Crystal & Symmetry & System & Functional & Remark & Result \\
\hline
Ge2SbAuTe5 & P3m1, trigonal & - & PBE & - & density of states within about 0.2 eV of the Fermi level 0.655 states/eV per atom \\
PdNi3(100) slab & Pmmn, orthorhombic & 6.2 Å film & PBEsol & - & density of states within about 0.2 eV of the Fermi level 1.988 states/eV per atom; spin polarisation near the Fermi level -82.81 %; largest spin moment on one atom 0.778 μB \\
FeB-type zirconium monosilicide & - & - & PBEsol & - & density of states within about 0.2 eV of the Fermi level 0.265 states/eV per atom \\
AgCuZn2(110) slab & P4/mmm, tetragonal & 8.5 Å film & PBE & doubtful & density of states within about 0.2 eV of the Fermi level 0.333 states/eV per atom \\
BaNiS2(100) slab & P4/nmm, tetragonal & 6.6 Å film & PBE & - & density of states within about 0.2 eV of the Fermi level 0.767 states/eV per atom \\
NiSi & - & (001) film, about 8 Å thick, with Pt for the outermost Ni & PBEsol & - & density of states within about 0.2 eV of the Fermi level 0.369 states/eV per atom \\
HfTiGe2Si2(110) slab & F222, orthorhombic & 4.4 Å film & r²SCAN+SOC & - & density of states within about 0.2 eV of the Fermi level 0.497 states/eV per atom \\
CoNiAl2(100) slab & P2_1, monoclinic & 9.1 Å film & r²SCAN & - & density of states within about 0.2 eV of the Fermi level 0.545 states/eV per atom \\